Calculated properties

Ge/Ti co-substituted Pca2₁ ZrO2 (Ge on 3.12% of cation sites, Ti on 3.12% of cation sites) (stress-free, one Zr30GeTiO64 SQS, monodomain, 1 = long axis, 3 = polarization direction with fluorite as the nonpolar reference) was studied in r²SCAN+rVV10, where its clamped-ion term e33^(0) equals 0.63 C m⁻², its relaxed-ion minus clamped-ion piezoelectric constant e33 equals -2.68 C m⁻² and its elastic stiffness coefficient C33, clamped-ion contribution equals 431 GPa.

polar orthorhombic (Pca21) HfO2 with Y on 6.25% of the cation sites and compensating vacancies on 1.56% of the O sites ((001) film at 0% biaxial strain, one quasi-random Hf30Y2O63 cell, single domain, axis 1 the long one and 3 along the polarization as counted from fluorite) was studied in r²SCAN+rVV10, where its clamped-ion term e33^(0) equals 0.58 C m⁻², its relaxed-ion minus clamped-ion piezoelectric constant e33 equals -1.92 C m⁻² and its elastic stiffness coefficient C33, clamped-ion contribution equals 444 GPa.

polar orthorhombic (Pca21) ZrO2 with Ce on 12.5% of the cation sites (stress-free, one Zr28Ce4O64 SQS, monodomain, 1 = long axis, 3 = polarization direction with fluorite as the nonpolar reference) was studied in r²SCAN+rVV10, where its clamped-ion term e33^(0) equals 0.65 C m⁻², its relaxed-ion minus clamped-ion piezoelectric constant e33 equals -2.49 C m⁻² and its elastic stiffness coefficient C33, clamped-ion contribution equals 412 GPa.

Ti-substituted wurtzite Zn0.67Mg0.33O (cation-site fraction 2.08%) with compensating cation vacancies (cation-site fraction 2.08%) (σ = 0, monodomain, single SQS configuration, Zn30Mg16TiO48) was studied in r²SCAN+rVV10, where its clamped-ion term e33^(0) equals -0.47 C m⁻², its relaxed-ion minus clamped-ion piezoelectric constant e33 equals 1.96 C m⁻² and its elastic stiffness coefficient C33, clamped-ion contribution equals 284 GPa.

wurtzite ZnO with Ti on 2.08% of the cation sites and compensating vacancies on 2.08% of the cation sites (stress-free, one quasi-random Zn46TiO48 cell, single domain) was studied in r²SCAN+rVV10, where its clamped-ion term e33^(0) equals -0.68 C m⁻², its relaxed-ion minus clamped-ion piezoelectric constant e33 equals 1.99 C m⁻² and its elastic stiffness coefficient C33, clamped-ion contribution equals 307 GPa.

polar orthorhombic (Pca21) HfO2 with Ti on 6.25% of the cation sites ((111) film at +3% biaxial strain, one quasi-random Hf30Ti2O64 cell, single domain, axis 1 the long one and 3 along the polarization as counted from fluorite) was studied in r²SCAN+rVV10 (remark: linear only in small strains), where its clamped-ion term e33^(0) equals 0.56 C m⁻², its relaxed-ion minus clamped-ion piezoelectric constant e33 equals -3.79 C m⁻² and its elastic stiffness coefficient C33, clamped-ion contribution equals 438 GPa.

wurtzite-structure GaN with 4.17% of its cation sites occupied by B (σ = 0, monodomain, single SQS configuration, Ga46B2N48) was studied in r²SCAN+rVV10, where its clamped-ion term e33^(0) equals -0.86 C m⁻², its relaxed-ion minus clamped-ion piezoelectric constant e33 equals 1.60 C m⁻² and its elastic stiffness coefficient C33, clamped-ion contribution equals 479 GPa.

Within r²SCAN+rVV10, polar orthorhombic (Pca21) HfO2 with Sn on 12.5% of the cation sites (stress-free, one Hf28Sn4O64 SQS, monodomain, 1 = long axis, 3 = polarization direction with fluorite as the nonpolar reference) is found to have a clamped-ion term e33^(0) of 0.58 C m⁻², a relaxed-ion minus clamped-ion piezoelectric constant e33 of -2.49 C m⁻² and an elastic stiffness coefficient C33, clamped-ion contribution of 451 GPa.

wurtzite GaN with Mg on 8.33% of the cation sites and Hf on 8.33% of the cation sites (stress-free, one quasi-random Ga40Mg4Hf4N48 cell, single domain) was studied in r²SCAN+rVV10, where its clamped-ion term e33^(0) equals -0.83 C m⁻², its relaxed-ion minus clamped-ion piezoelectric constant e33 equals 2.08 C m⁻² and its elastic stiffness coefficient C33, clamped-ion contribution equals 423 GPa.

wurtzite AlN co-doped with Zn (6.25% of cation sites) and W (2.08% of cation sites) (σ = 0, monodomain, single SQS configuration, Al44Zn3WN48) was studied in r²SCAN+rVV10, where its clamped-ion term e33^(0) equals -0.48 C m⁻², its relaxed-ion minus clamped-ion piezoelectric constant e33 equals 2.02 C m⁻² and its elastic stiffness coefficient C33, clamped-ion contribution equals 463 GPa.

Within r²SCAN+rVV10, wurtzite-structure GaN with 8.33% of its cation sites occupied by Gd ((0001)-oriented film at -3% biaxial strain, single Ga44Gd4N48 special quasirandom structure, monodomain) is found to have a clamped-ion term e33^(0) of -1.01 C m⁻², a relaxed-ion minus clamped-ion piezoelectric constant e33 of 1.53 C m⁻² and an elastic stiffness coefficient C33, clamped-ion contribution of 469 GPa.

Pca2₁ HfO2 with 3.12% Sr on cation sites, compensated by vacancies on 1.56% of O sites (biaxially strained (-3%) (111) film, one Hf31SrO63 special quasi-random supercell, monodomain state, direction 1 the long axis and direction 3 the polar axis, with P measured from fluorite) was studied in r²SCAN+rVV10, where its clamped-ion term e33^(0) equals 0.57 C m⁻², its relaxed-ion minus clamped-ion piezoelectric constant e33 equals -2.83 C m⁻² and its elastic stiffness coefficient C33, clamped-ion contribution equals 475 GPa.

polar orthorhombic (Pca21) HfO2 with Ba on 3.12% of the cation sites and compensating vacancies on 1.56% of the O sites ((111) film at +3% biaxial strain, one quasi-random Hf31BaO63 cell, single domain, axis 1 the long one and 3 along the polarization as counted from fluorite) was studied in r²SCAN+rVV10 (remark: functionals disagree widely), where its clamped-ion term e33^(0) equals 0.55 C m⁻² and its relaxed-ion minus clamped-ion piezoelectric constant e33 equals -2.83 C m⁻².

Within r²SCAN+rVV10, wurtzite GaN with Zn on 8.33% of the cation sites and O on 8.33% of the anion sites (stress-free, one quasi-random Ga44Zn4N44O4 cell, single domain) is found to have a clamped-ion term e33^(0) of -0.85 C m⁻², a relaxed-ion minus clamped-ion piezoelectric constant e33 of 1.67 C m⁻² and an elastic stiffness coefficient C33, clamped-ion contribution of 450 GPa.

Within r²SCAN+rVV10, Pca2₁ ZrO2 with 6.25% Gd on cation sites, compensated by vacancies on 1.56% of O sites (biaxially strained (+1%) (001) film, one Zr30Gd2O63 special quasi-random supercell, monodomain state, direction 1 the long axis and direction 3 the polar axis, with P measured from fluorite) is found to have a clamped-ion term e33^(0) of 0.59 C m⁻², a relaxed-ion minus clamped-ion piezoelectric constant e33 of -2.17 C m⁻² and an elastic stiffness coefficient C33, clamped-ion contribution of 410 GPa.

Within r²SCAN+rVV10, wurtzite GaN with Mg on 4.17% of the cation sites and Sn on 4.17% of the cation sites (stress-free, one quasi-random Ga44Mg2Sn2N48 cell, single domain) is found to have a clamped-ion term e33^(0) of -0.83 C m⁻², a relaxed-ion minus clamped-ion piezoelectric constant e33 of 1.69 C m⁻² and an elastic stiffness coefficient C33, clamped-ion contribution of 450 GPa.

Within r²SCAN+rVV10, Pca2₁ Hf0.5Zr0.5O2 with 3.12% Ca on cation sites, compensated by vacancies on 1.56% of O sites (biaxially strained (-1%) (111) film, one Zr16Hf15CaO63 special quasi-random supercell, monodomain state, direction 1 the long axis and direction 3 the polar axis, with P measured from fluorite) is found to have a clamped-ion term e33^(0) of 0.60 C m⁻², a relaxed-ion minus clamped-ion piezoelectric constant e33 of -2.18 C m⁻² and an elastic stiffness coefficient C33, clamped-ion contribution of 440 GPa.

Within r²SCAN+rVV10, Pca2₁ Hf0.5Zr0.5O2 with 12.5% Tb on cation sites, compensated by vacancies on 3.12% of O sites (stress-free, one Hf14Zr14Tb4O62 SQS, monodomain, 1 = long axis, 3 = polarization direction with fluorite as the nonpolar reference) (remark: functionals disagree widely) is found to have a clamped-ion term e33^(0) of 0.50 C m⁻² and a relaxed-ion minus clamped-ion piezoelectric constant e33 of -1.30 C m⁻².

polar orthorhombic (Pca21) Hf0.25Zr0.75O2 with Ge on 3.12% of the cation sites (stress-free, one quasi-random Zr24Hf7GeO64 cell, single domain, axis 1 the long one and 3 along the polarization as counted from fluorite) was studied in r²SCAN+rVV10, where its clamped-ion term e33^(0) equals 0.63 C m⁻², its relaxed-ion minus clamped-ion piezoelectric constant e33 equals -2.31 C m⁻² and its elastic stiffness coefficient C33, clamped-ion contribution equals 435 GPa.

Within r²SCAN+rVV10, polar orthorhombic (Pca21) Hf0.5Zr0.5O2 with Al on 6.25% of the cation sites and compensating vacancies on 1.56% of the O sites ((001) film at -3% biaxial strain, one quasi-random Hf15Zr15Al2O63 cell, single domain, axis 1 the long one and 3 along the polarization as counted from fluorite) is found to have a clamped-ion term e33^(0) of 0.63 C m⁻², a relaxed-ion minus clamped-ion piezoelectric constant e33 of -0.84 C m⁻² and an elastic stiffness coefficient C33, clamped-ion contribution of 479 GPa.

Pca21-phase HfO2 in which Ce fills adjacent cation planes normal to a in turn, on 12.5% of the cation sites (0 GPa, relaxed Hf28Ce4O64 supercell, single domain, 1-axis on the long axis, 3-axis on the polarization vector as defined from cubic fluorite) was studied in r²SCAN+rVV10, where its clamped-ion term e33^(0) equals 0.63 C m⁻², its relaxed-ion minus clamped-ion piezoelectric constant e33 equals -2.44 C m⁻² and its elastic stiffness coefficient C33, clamped-ion contribution equals 430 GPa.

Within r²SCAN+rVV10, wurtzite AlN with Zn on 4.17% of the cation sites and O on 4.17% of the anion sites (σ = 0, monodomain, single SQS configuration, Al46Zn2N46O2) is found to have a clamped-ion term e33^(0) of -0.44 C m⁻², a relaxed-ion minus clamped-ion piezoelectric constant e33 of 1.93 C m⁻² and an elastic stiffness coefficient C33, clamped-ion contribution of 468 GPa.

wurtzite Zn0.67Mg0.33O with Sr on 8.33% of the cation sites (stress-free, one quasi-random Zn28Mg16Sr4O48 cell, single domain) was studied in r²SCAN+rVV10, where its clamped-ion term e33^(0) equals -0.45 C m⁻², its relaxed-ion minus clamped-ion piezoelectric constant e33 equals 2.01 C m⁻² and its elastic stiffness coefficient C33, clamped-ion contribution equals 269 GPa.

Within r²SCAN+rVV10, wurtzite Al0.75Sc0.25N with Hf on 6.25% of the cation sites and compensating vacancies on 2.08% of the cation sites ((0001) film at +1% biaxial strain, one quasi-random Al32Sc12Hf3N48 cell, single domain) is found to have a clamped-ion term e33^(0) of -0.35 C m⁻², a relaxed-ion minus clamped-ion piezoelectric constant e33 of 3.31 C m⁻² and an elastic stiffness coefficient C33, clamped-ion contribution of 365 GPa.

Within r²SCAN+rVV10, polar orthorhombic (Pca21) ZrO2 ((001) film at -2% biaxial strain, single domain, axis 1 the long one and 3 along the polarization as counted from fluorite) is found to have a clamped-ion term e33^(0) of 0.70 C m⁻², a relaxed-ion minus clamped-ion piezoelectric constant e33 of -1.68 C m⁻² and an elastic stiffness coefficient C33, clamped-ion contribution of 436 GPa.

Pca2₁ Hf0.5Zr0.5O2 with 6.25% Mg on cation sites, compensated by vacancies on 3.12% of O sites (biaxially strained (-2%) (001) film, one Hf15Zr15Mg2O62 special quasi-random supercell, monodomain state, direction 1 the long axis and direction 3 the polar axis, with P measured from fluorite) was studied in r²SCAN+rVV10, where its clamped-ion term e33^(0) equals 0.56 C m⁻², its relaxed-ion minus clamped-ion piezoelectric constant e33 equals -0.44 C m⁻² and its elastic stiffness coefficient C33, clamped-ion contribution equals 464 GPa.

Within r²SCAN+rVV10, polar orthorhombic (Pca21) ZrO2 with Ge on 6.25% of the cation sites (stress-free, one Zr30Ge2O64 SQS, monodomain, 1 = long axis, 3 = polarization direction with fluorite as the nonpolar reference) is found to have a clamped-ion term e33^(0) of 0.59 C m⁻², a relaxed-ion minus clamped-ion piezoelectric constant e33 of -2.48 C m⁻² and an elastic stiffness coefficient C33, clamped-ion contribution of 434 GPa.

wurtzite-structure GaN with 16.7% of its cation sites occupied by In ((0001)-oriented film at -1% biaxial strain, single Ga40In8N48 special quasirandom structure, monodomain) was studied in r²SCAN+rVV10, where its clamped-ion term e33^(0) equals -0.89 C m⁻², its relaxed-ion minus clamped-ion piezoelectric constant e33 equals 1.67 C m⁻² and its elastic stiffness coefficient C33, clamped-ion contribution equals 450 GPa.

wurtzite ZnO with 4.17% of the anions replaced by S (fully relaxed Zn48O46S2 supercell, single-domain) was studied in r²SCAN+rVV10, where its clamped-ion term e33^(0) equals -0.67 C m⁻², its relaxed-ion minus clamped-ion piezoelectric constant e33 equals 1.97 C m⁻² and its elastic stiffness coefficient C33, clamped-ion contribution equals 307 GPa.

Within r²SCAN+rVV10, wurtzite Al0.75Sc0.25N co-doped with Mg (4.17% of cation sites) and Si (4.17% of cation sites) (σ = 0, monodomain, single SQS configuration, Al32Sc12Si2Mg2N48) is found to have a clamped-ion term e33^(0) of -0.49 C m⁻², a relaxed-ion minus clamped-ion piezoelectric constant e33 of 2.75 C m⁻² and an elastic stiffness coefficient C33, clamped-ion contribution of 389 GPa.

Pca2₁ HfO2 with 6.25% La on cation sites, compensated by vacancies on 1.56% of O sites (biaxially strained (-1%) (111) film, one Hf30La2O63 special quasi-random supercell, monodomain state, direction 1 the long axis and direction 3 the polar axis, with P measured from fluorite) was studied in r²SCAN+rVV10, where its clamped-ion term e33^(0) equals 0.59 C m⁻², its relaxed-ion minus clamped-ion piezoelectric constant e33 equals -2.14 C m⁻² and its elastic stiffness coefficient C33, clamped-ion contribution equals 447 GPa.

polar orthorhombic (Pca21) Hf0.5Zr0.5O2 with Ge on 6.25% of the cation sites (biaxially strained (0%) (111) film, one Hf15Zr15Ge2O64 special quasi-random supercell, monodomain state, direction 1 the long axis and direction 3 the polar axis, with P measured from fluorite) was studied in r²SCAN+rVV10, where its clamped-ion term e33^(0) equals 0.58 C m⁻², its relaxed-ion minus clamped-ion piezoelectric constant e33 equals -2.43 C m⁻² and its elastic stiffness coefficient C33, clamped-ion contribution equals 447 GPa.